At the transition-state theory on r²SCAN+rVV10 level, Mo(C6H6)2 adsorbed on a full inhibitor layer of butanethiol (bound by BuSH → C4H9S* + ½ H2; 6.1 per nm²) on bare W(110) (1.48 nm² cell) (remark: not checked against measurements; a structure isn't fully relaxed; with estimated vibrations) shows an Arrhenius activation energy Ea,des for desorption of the intact molecule, T = 250 °C of 0.38 eV, a log10 of the frequency factor for molecular desorption in s⁻¹ at 250 °C of 16.4, a 150 °C rate constant for desorption as the intact molecule, as log10(k/s⁻¹) of 11.8 and a 250 °C rate constant for desorption as the intact molecule, as log10(k/s⁻¹) of 12.7.